DFT results

Crystal; Symmetry; System; Method; Remark; Result
K4IClBr2; I-4, No. 82; +2.25% biaxial strain in the (001) plane, other dimensions held; HSE06; -; theoretical smallest direct gap 4.900 eV
YGa3N4; I-42m, No. 121; -; HSE06; -; theoretical smallest direct gap 3.229 eV
dolomite CaMgC2O6; R-3; +1% uniaxial strain along [0001]; r2SCAN; -; theoretical smallest direct gap 6.147 eV
ordered Mg0.5Cd0.5O; R3m, No. 160; +2.4% biaxial strain in the (0001) plane; B1WC; -; theoretical smallest direct gap 1.996 eV
BeMg3Se4; R3m, No. 160; -; HSE06; -; theoretical smallest direct gap 3.582 eV
CsBiIn2Br6; R3, No. 146; -; GW (G₀W₀@r2SCAN); -; theoretical smallest direct gap 4.157 eV
Rb4AlGa3Si2Ge2; Imm2, No. 44; +0.8% uniaxial strain along [001]; r2SCAN50; doubtful: the k-mesh, or the interpolation on it, may be too coarse; theoretical smallest direct gap 2.264 eV
BeCdO2; Pmn21; -; BLYP; -; theoretical smallest direct gap 1.196 eV
MgZn2As2; P-3m1, No. 164; -; evGW0@r2SCAN; -; theoretical smallest direct gap 1.611 eV
HfMo2O8; P-3m1; -3.6% biaxial strain in the (0001) plane, other dimensions held; HSE06+D3; -; "theoretical smallest direct gap 4.917 eV; energy relative to the unstrained cell 25.84 meV/atom; mean in-plane stress, positive in tension -7.128 GPa"
Hf3Si3N8; R-3m, No. 166; -; HISS+SOC; -; "theoretical smallest direct gap 3.465 eV; hole mass (harmonic mean over directions) 0.624 m_e; shear modulus (Hill average) 108.5 GPa; Young's modulus (Hill average) 286.9 GPa; elastic constant C11 417.8 GPa; elastic constant C12 203.5 GPa"
InSb3SeTe5; Pm, No. 6; -; HSE06+D3(BJ); doubtful: the gap is so narrow that the bands may be crossed or inverted; theoretical smallest direct gap 0.633 eV